LaNi$_{2}$ScSn$_{2}$ in No. 164, pressurized to 3 GPa
functional: r2SCAN meta-GGA
volume change: -3.069 %

La$_{3}$STe$_{2}$ in No. 164, pressurized to 6 GPa
functional: r2SCAN meta-GGA
volume change: -7.544 %

Pt7Ni2 in P-31m, at 2.5 GPa
functional: r2SCAN meta-GGA
volume change: -0.989 %

Ge$_{5}$Sn in No. 156, pressurized to 4.5 GPa
functional: r2SCAN meta-GGA
volume change: -5.994 %

Ba$_{2}$CuZn in No. 160, pressurized to 1.5 GPa
functional: r2SCAN meta-GGA
volume change: -8.450 %

AsGeLa$_{2}$Pd$_{2}$ in No. 187, pressurized to 1 GPa
functional: r2SCAN meta-GGA
volume change: -1.060 %

IrRhPt10 in I4/mmm, at 3 GPa
functional: r2SCAN meta-GGA
volume change: -1.043 %

STeTi in No. 187, pressurized to 3 GPa
functional: r2SCAN+D3(BJ)
volume change: -6.697 %

WC-type NbN in P-6m2, at 5 GPa
functional: r2SCAN meta-GGA
volume change: -1.462 %

ruthenium tetraoxide in No. 121, pressurized to 6 GPa
functional: HSE06+D3
volume change: -23.77 %

Cu$_{2}$HfP$_{2}$ in No. 164, pressurized to 8 GPa
functional: r2SCAN meta-GGA
volume change: -4.962 %

HfPtSe$_{6}$Sn in No. 146, pressurized to 4.5 GPa
functional: r2SCAN+D3(BJ)
volume change: -10.14 %

SrMg2TeO6 in R-3, at 10 GPa
functional: r2SCAN meta-GGA
volume change: -6.317 %

AlAsHNa in No. 186, pressurized to 9 GPa
functional: r2SCAN meta-GGA
volume change: -16.10 %

tetraarsenic triselenide in No. 166, pressurized to 3 GPa
functional: r2SCAN+D3(BJ)
volume change: -6.894 %

MgO$_{3}$Zn$_{2}$ in No. 119, pressurized to 6 GPa
functional: r2SCAN meta-GGA
volume change: -3.798 %

CdAt2 in R-3m, at 0.5 GPa
functional: HSE06+D3
volume change: -3.509 %

HfSeTe in No. 156, pressurized to 1.5 GPa
functional: r2SCAN+D3(BJ)
volume change: -4.655 %

AlIn$_{2}$N$_{4}$Sc in No. 166, pressurized to 4 GPa
functional: r2SCAN meta-GGA
volume change: -1.812 %

Al$_{2}$CaNi$_{3}$ in No. 191, pressurized to 4 GPa
functional: r2SCAN meta-GGA
volume change: -3.227 %

bct Si in I4/mmm, at 4 GPa
functional: HSE06 hybrid DFT
volume change: -3.998 %

carborundum in No. 187, pressurized to 3 GPa
functional: r2SCAN+rVV10
volume change: -7.630 %

LiCd2GaTe4 in I-42m, at 6 GPa
functional: r2SCAN meta-GGA
volume change: -12.30 %

Cu$_{4}$FeS$_{4}$ in No. 121, pressurized to 3 GPa
functional: r2SCAN meta-GGA
volume change: -3.189 %

Ca$_{2}$LaO$_{6}$Ta in No. 148, pressurized to 10 GPa
functional: r2SCAN meta-GGA
volume change: -6.438 %

Al4N3P in P3m1, at 3 GPa
functional: r2SCAN meta-GGA
volume change: -1.815 %

ordered GaP$_{0.8}$Sb$_{0.2}$ in No. 160, pressurized to 1.5 GPa
functional: r2SCAN meta-GGA
volume change: -1.838 %

AcBrGeMg in No. 166, pressurized to 0.5 GPa
functional: r2SCAN+D3(BJ)
volume change: -1.771 %

Al$_{5}$GaP$_{6}$ in No. 115, pressurized to 4 GPa
functional: r2SCAN meta-GGA
volume change: -3.989 %

Al$_{2}$BInP$_{4}$ in No. 160, pressurized to 4 GPa
functional: DFT (PBEsol)
volume change: -4.177 %

NPSc$_{2}$ in No. 123, pressurized to 1.5 GPa
functional: r2SCAN meta-GGA
volume change: -1.117 %

K4CdAs2 in R-3m, at 4 GPa
functional: r2SCAN meta-GGA
volume change: -15.66 %